InAl2Sb3 [Cc]; r²SCAN; electron-phonon coupling λ with 0.05 holes per atom in r2SCAN 0.25; logarithmic mean energy of the phonons that couple with 0.05 holes per atom in r2SCAN 13.5 meV; superconducting temperature by anisotropic theory with 0.05 holes per atom in r2SCAN 0.0 K; superconducting temperature with 0.05 holes per atom in r2SCAN 0.0 K